DFT results

- Ca<sub>2</sub>C<sub>2</sub>At [C2/c]: r²SCAN imaginary part of the interband dielectric function at 0.5 eV 0.82, imaginary part of the interband dielectric function at 0.75 eV 2.8, imaginary part of the interband dielectric function at 1 eV 8.0, imaginary part of the interband dielectric function at 1.25 eV 3.4, imaginary part of the interband dielectric function at 1.5 eV 2.0, imaginary part of the interband dielectric function at 2 eV 1.4
- BaPtZn<sub>2</sub> [R3m]: r²SCAN imaginary part of the interband dielectric function at 3 eV 5.7, imaginary part of the interband dielectric function at 5 eV 3.8
- YCdIn [P6<sub>3</sub>mc]: r²SCAN imaginary part of the interband dielectric function at 3 eV 16, imaginary part of the interband dielectric function at 5 eV 6.6
- Ag<sub>7</sub>Zn<sub>3</sub>Ga<sub>2</sub> [Fmmm]: r²SCAN imaginary part of the interband dielectric function at 3 eV 4.6, imaginary part of the interband dielectric function at 5 eV 3.8
- YCoCuGe<sub>2</sub> [I-4m2]: r²SCAN imaginary part of the interband dielectric function at 3 eV 13, imaginary part of the interband dielectric function at 5 eV 9.6
- SrRuGe3 [I4mm]: r²SCAN imaginary part of the interband dielectric function at 0.5 eV 61, imaginary part of the interband dielectric function at 0.75 eV 43, imaginary part of the interband dielectric function at 1 eV 28, imaginary part of the interband dielectric function at 1.25 eV 35, imaginary part of the interband dielectric function at 1.5 eV 37, imaginary part of the interband dielectric function at 2 eV 16
- NbNiIr2 [P4/mmm]: r²SCAN imaginary part of the interband dielectric function at 3 eV 30, imaginary part of the interband dielectric function at 5 eV 10
- Ag2Au3Ga [C2/c]: r²SCAN imaginary part of the interband dielectric function at 0.5 eV 109, imaginary part of the interband dielectric function at 0.75 eV 63, imaginary part of the interband dielectric function at 1 eV 36, imaginary part of the interband dielectric function at 1.25 eV 24, imaginary part of the interband dielectric function at 1.5 eV 17, imaginary part of the interband dielectric function at 2 eV 7.1
- YCr<sub>2</sub>C<sub>2</sub> [Fddd]: r²SCAN imaginary part of the interband dielectric function at 3 eV 11, imaginary part of the interband dielectric function at 5 eV 11
- SrMgRh<sub>2</sub>Ge<sub>2</sub> [P4mm]: r²SCAN imaginary part of the interband dielectric function at 3 eV 9.5, imaginary part of the interband dielectric function at 5 eV 6.1
- RhPt<sub>2</sub>B [Cm]: r²SCAN imaginary part of the interband dielectric function at 0.5 eV 117, imaginary part of the interband dielectric function at 0.75 eV 66, imaginary part of the interband dielectric function at 1 eV 54, imaginary part of the interband dielectric function at 1.25 eV 38, imaginary part of the interband dielectric function at 1.5 eV 27, imaginary part of the interband dielectric function at 2 eV 19
- Mg23Ga6 [Fm-3m]: r²SCAN imaginary part of the interband dielectric function at 0.5 eV 102, imaginary part of the interband dielectric function at 0.75 eV 81, imaginary part of the interband dielectric function at 1 eV 61, imaginary part of the interband dielectric function at 1.25 eV 49, imaginary part of the interband dielectric function at 1.5 eV 39, imaginary part of the interband dielectric function at 2 eV 23
- La3CO2 [Immm]: r²SCAN imaginary part of the interband dielectric function at 3 eV 2.8, imaginary part of the interband dielectric function at 5 eV 3.9
- Ti<sub>3</sub>InO [Pm-3m]: r²SCAN imaginary part of the interband dielectric function at 0.5 eV 32, imaginary part of the interband dielectric function at 0.75 eV 23, imaginary part of the interband dielectric function at 1 eV 20, imaginary part of the interband dielectric function at 1.25 eV 21, imaginary part of the interband dielectric function at 1.5 eV 20, imaginary part of the interband dielectric function at 2 eV 24
- Y<sub>6</sub>SiAs<sub>2</sub>Se<sub>3</sub> [C2/m]: r²SCAN imaginary part of the interband dielectric function at 0.5 eV 2.5, imaginary part of the interband dielectric function at 0.75 eV 0.73, imaginary part of the interband dielectric function at 1 eV 0.78, imaginary part of the interband dielectric function at 1.25 eV 1.8, imaginary part of the interband dielectric function at 1.5 eV 2.7, imaginary part of the interband dielectric function at 2 eV 5.8
- ScMg<sub>2</sub>In [Amm2]: r²SCAN imaginary part of the interband dielectric function at 0.5 eV 49, imaginary part of the interband dielectric function at 0.75 eV 38, imaginary part of the interband dielectric function at 1 eV 37, imaginary part of the interband dielectric function at 1.25 eV 32, imaginary part of the interband dielectric function at 1.5 eV 26, imaginary part of the interband dielectric function at 2 eV 20